| Formula | Space group | Method | Volume per atom [Å³ per atom] |
|---|---|---|---|
| SnPbO2 | R3m, rhombohedral | PBE | 19 |
| HfZrO4 | P21/c | LDA | 12 |